adsorbate-free monoclinic WO₃(001) surface, ordered monolayer of the alcohol C12H26O (R-OH → RO* + H*, R = dodecyl, H* on a surface anion); r²SCAN+rVV10 on rev-vdW-DF2 geometries (remark: not checked against measurements; a small difference, which magnifies errors; at one density or more, protons moved, so the layer isn't quite the equation's product); ΔE_rxn per additional molecule for a coverage change from 1.84 to 3.69 nm⁻² (exothermic if negative): -2.5 eV
adsorbate-free W(110) surface, ordered monolayer of the carboxylic acid C7H6O2 (R-COOH → RCOO* + ½ H2, R = phenyl); optB88-vdW on rev-vdW-DF2 geometries (remark: not checked against measurements; a small difference, which magnifies errors; at one density or more, a carboxylate has bent over, and binds through its carbon too); ΔE_rxn per additional molecule for a coverage change from 3.54 to 4.04 nm⁻² (exothermic if negative): -2.6 eV
a-Si₃N₄ with 4.3 NH₂/nm² and 4.3 NH/nm², inhibitor layer of acetic acid (bound by AcOH + NH2* → C2H3O2* + NH3), 1.16 nm² surface unit cell; HSE06-D3(BJ)//r²SCAN+rVV10 (remark: r2SCAN+rVV10 missed its lab check on layers' densities and losses; one patch of a glass that a learned potential made; the slab has a lower form); stepwise reaction energy per added molecule for a coverage increase from 0 to 0.9 molecules/nm²: -0.70 eV; stepwise reaction energy per added molecule for a coverage increase from 0.9 to 1.7 molecules/nm²: -0.55 eV; stepwise reaction energy per added molecule for a coverage increase from 1.7 to 2.6 molecules/nm²: -0.45 eV; stepwise reaction energy per added molecule for a coverage increase from 2.6 to 3.4 molecules/nm²: -0.47 eV; stepwise reaction energy per added molecule for a coverage increase from 3.4 to 4.3 molecules/nm²: -0.37 eV
adsorbate-free Ag(111) surface, ordered monolayer of the thiol C2H6S (R-SH → RS* + ½ H2, R = ethyl); optB88-vdW on rev-vdW-DF2 geometries (remark: not checked against measurements; without the metal adatoms that real thiolates bind; a small difference, which magnifies errors); ΔE_rxn per additional molecule for a coverage change from 3.97 to 4.63 nm⁻² (exothermic if negative): -1.0 eV; ΔE_rxn per additional molecule for a coverage change from 4.63 to 5.56 nm⁻² (exothermic if negative): -0.3 eV
adsorbate-free Mo(110) surface, ordered monolayer of the phosphonic acid C18H39O3P (R-PO(OH)2 → RPO3H* + ½ H2, R = octadecyl); rev-vdW-DF2 (remark: not checked against measurements; a small difference, which magnifies errors); ΔE_rxn per additional molecule for a coverage change from 3.58 to 4.09 nm⁻² (exothermic if negative): -4.6 eV; ΔE_rxn per additional molecule for a coverage change from 4.09 to 4.77 nm⁻² (exothermic if negative): -5.3 eV
non-crystalline HfO₂ with 6.7 surface OH groups per square nanometer, inhibitor layer of isopropanol (bound by iPrOH + OH* → C3H7O* + H2O), 1.19 nm² surface unit cell; optB88-vdW//r²SCAN+rVV10 (remark: r2SCAN+rVV10 missed its lab check on layers' densities and losses; one patch of a glass that a learned potential made; the full layer is unfavourable at 200 °C and 100 Pa); stepwise reaction energy per added molecule for a coverage increase from 4.2 to 5 molecules/nm²: 0.34 eV; stepwise reaction energy per added molecule for a coverage increase from 5 to 5.9 molecules/nm²: 1.31 eV
Ru(0001) (clean surface), inhibitor layer of CF3C2H4SH (bound by CF3C2H4SH → C3H4SF3* + ½ H2), 1.57 nm² surface unit cell; RPBE//r²SCAN+rVV10 (remark: r2SCAN+rVV10 missed its lab check on layers' densities and losses); stepwise reaction energy per added molecule for a coverage increase from 0 to 0.6 molecules/nm²: -1.55 eV; stepwise reaction energy per added molecule for a coverage increase from 0.6 to 1.3 molecules/nm²: -1.44 eV; stepwise reaction energy per added molecule for a coverage increase from 1.3 to 1.9 molecules/nm²: -1.17 eV; stepwise reaction energy per added molecule for a coverage increase from 1.9 to 2.5 molecules/nm²: -1.17 eV; stepwise reaction energy per added molecule for a coverage increase from 2.5 to 3.2 molecules/nm²: -0.96 eV; stepwise reaction energy per added molecule for a coverage increase from 3.2 to 3.8 molecules/nm²: -0.94 eV
clean TiN(100), inhibitor layer of butylphosphonic acid (bound by BuPO3H2 → PC4H10O3* + ½ H2), 1.78 nm² surface unit cell; r²SCAN+rVV10 (remark: this method missed its lab check on layers' densities and losses; its electronic state is in doubt); stepwise reaction energy per added molecule for a coverage increase from 3.9 to 4.5 molecules/nm²: -3.71 eV; stepwise reaction energy per added molecule for a coverage increase from 4.5 to 5 molecules/nm²: -3.52 eV; stepwise reaction energy per added molecule for a coverage increase from 5 to 5.6 molecules/nm²: -3.58 eV; stepwise reaction energy per added molecule for a coverage increase from 5.6 to 6.2 molecules/nm²: 6.94 eV